Crystal	Symmetry	System	Theory	Remark	Result
GdPS	Pnma	I-for-S substitution (site 2 of 2), 1/16 substitution	DFT-PBEsol	-	theoretical gap between filled and empty levels 0.000 eV
Fe2RhPd	P4/mmm	-	DFT-PBEsol	-	density of states within about 0.4 eV of the Fermi level 0.872 states/eV per atom; largest spin moment on one atom 2.880 μB
Na$_2$ScSbSe$_4$	P2/m	-	DFT (r2SCAN)	-	lattice constant a 7.046 Å; lattice constant b 4.020 Å; lattice constant c 7.282 Å
IrRh2Al3	P4/mmm	-	LAK	-	density of states within about 0.4 eV of the Fermi level 0.274 states/eV per atom
SnGaIr$_{4}$U$_{4}$	P4/m	-	MACE-MPA-0 (machine-learned potential)	-	shear modulus (Hill average) 36.37 GPa; Young's modulus (Hill average) 100.7 GPa; highest zone-centre vibration of the computed cell 142.8 cm⁻¹; energy of mixing from U2Ir2Sn and U2Ir2Ga in the P4/mbm structure -2.745 meV/atom; Poisson's ratio (Hill average) 0.384; longitudinal speed of sound in a polycrystal 3.537 km/s
AlGa$_{3}$SeTe$_{5}$	Cm	Bi-for-Te substitution (site 2 of 5), 1/15 substitution	DFT (LDA)	doubtful	net spin moment of the cell 0.000 μB; largest spin moment on one atom 0.000 μB
FeTa2S6	C2/m	neutral S vacancy (site 2 of 3), 27-atom cell	hybrid DFT (HSE06)	-	density of states within about 0.4 eV of the Fermi level 0.126 states/eV per atom; spin polarisation near the Fermi level 43.63 %; net spin moment of the cell 8 μB; largest spin moment on one atom 3.235 μB
AlAg$_{4}$Sc$_{5}$	P4/mmm	-	DFT (r2SCAN)	-	density of states within about 0.2 eV of the Fermi level 0.654 states/eV per atom